ordered Hf₀.₅Zr₀.₅O₂ (Pc), (010) facet, 10.6-Å-thick slab by RPBE -> ionization potential 6.9 eV